At the rev-vdW-DF2 level, the splitting of surface-bound HCOOH into surface-bound CHOH and O on the ruthenium (0001) surface already carrying 1.9 ethylcyclopentadienyl ligands per square nanometer (1.59 nm² of surface per periodic cell) shows an O-C separation at the saddle point for the dissociating bond of 1.84 Å, a rigid-slab imaginary frequency at the first-order saddle point, given as a positive number of 300 cm^-1, a Bader charge on the adsorbate in the transition state (net) of -0.77 e and a change in forward activation energy on including zero-point energy of -0.03 eV. At the rev-vdW-DF2 level, the reaction cyclo[CH(O)CHCH2CH2CHCH]* → chd* + O* on Ir(111) (chd: 1,3-cyclohexadiene) shows an O-C separation at the saddle point for the dissociating bond of 1.95 Å, a rigid-slab imaginary frequency at the first-order saddle point, given as a positive number of 406 cm^-1, a Bader charge on the adsorbate in the transition state (net) of -0.71 e and a change in forward activation energy on including zero-point energy of -0.04 eV. According to rev-vdW-DF2, the decomposition of surface-bound HCOOH to surface-bound CHOH and oxygen adatom on Co(0001) (remark: the barrier may be far too high, as the path may not begin at the reactant's lowest pose) has an O-C separation at the saddle point for the dissociating bond of 1.92 Å, a rigid-slab imaginary frequency at the first-order saddle point, given as a positive number of 232 cm^-1, a Bader charge on the adsorbate in the transition state (net) of -0.73 e and a change in forward activation energy on including zero-point energy of -0.04 eV. According to rev-vdW-DF2, the reaction HCOOH* → CHOH* + O* on Mo(110) has an O-C separation at the saddle point for the dissociating bond of 1.92 Å, a rigid-slab imaginary frequency at the first-order saddle point, given as a positive number of 310 cm^-1, a Bader charge on the adsorbate in the transition state (net) of -1.13 e and a change in forward activation energy on including zero-point energy of -0.05 eV. According to rev-vdW-DF2, the reaction CO2* → CO* + O* on Ni-terminated δ-Ni2Si(100) (axes b < a < c) has an O-C separation at the saddle point for the dissociating bond of 1.61 Å, a rigid-slab imaginary frequency at the first-order saddle point, given as a positive number of 365 cm^-1, a Bader charge on the adsorbate in the transition state (net) of -1.15 e and a change in forward activation energy on including zero-point energy of -0.05 eV. At the rev-vdW-DF2 level, the decomposition of chemisorbed or physisorbed CO2 to surface-bound CO and O on Al/Ni-terminated NiAl(110) shows an O-C separation at the saddle point for the dissociating bond of 1.78 Å, a rigid-slab imaginary frequency at the first-order saddle point, given as a positive number of 335 cm^-1, a Bader charge on the adsorbate in the transition state (net) of -1.35 e and a change in forward activation energy on including zero-point energy of -0.04 eV.